| Formula | Space group | Case | Method | Remark | Result |
|---|---|---|---|---|---|
| Al2FeMgRh4 | P4/mmm | Zn atom occupying an Al lattice site (site 1 of 2), 1 in every 8 substituted | DFT (r2SCAN) | - | substitution energy 1.6 eV |
| C5HfZr4 | C2/m | neutral Zr vacancy defect (site 2 of 2), supercell of 30 atoms | r²SCAN+rVV10 | - | density of electronic states g(E) within roughly 0.4 eV on either side of the Fermi level 0.317 states/eV per atom |
| AgAl4Cu15 | P4/mmm | Ge atom occupying an Al lattice site (site 2 of 2), 25% Ge substitution | DFT (r2SCAN) | - | average distance from the dopant site to its 12 nearest neighbors 2.587 Å; change in cell volume per atom 0.380 % |
| PtNi3O6 | R3 | - | r²SCAN50 | - | calculated largest spacing between adjacent energy levels near the Fermi level 3.556 eV; calculated gap between the highest occupied and lowest unoccupied levels 3.556 eV; highest spin magnetic moment among all atomic sites 1.826 μ_B |
| In3GaP2Sb2 | Pm | - | DFT-LDA | - | density of electronic states g(E) within roughly 0.4 eV on either side of the Fermi level 0.122 states/eV per atom |
| Bi2CaO6Zr | R3 | neutral O vacancy defect (2-fold site), vs. pure elements, 30 atoms/cell | DFT (PBEsol) | - | E_form 4.6 eV |
| Pt3Al | Pm-3m | - | DFT-LDA | - | density of electronic states g(E) within roughly 0.4 eV on either side of the Fermi level 0.599 states/eV per atom |
| Hf3N4 | R-3m | (10-11) surface, 14.6 Å film | DFT (PBEsol) | - | electron affinity χ 4.5 eV |
| (110)-oriented Al2NbRh surface | P4/mmm | 8.3 Å thick film | DFT-LDA | - | E_vac − EF 4.6 eV |
| B2BaCo2 | I4/mmm | neutral B vacancy defect, supercell of 25 atoms | HISS | - | density of electronic states g(E) within roughly 0.4 eV on either side of the Fermi level 0.340 states/eV per atom |
| Cl6InRbSn | P312 | - | HISS | - | calculated minimum direct band gap 4.496 eV |
| (010)-oriented In2Sc3Se6 surface | C2/m | 17.3 Å thick film | hybrid DFT (HSE06) | doubtful: it includes the strain energy of another functional's geometry | surface energy per unit area 0.7 J m-2 |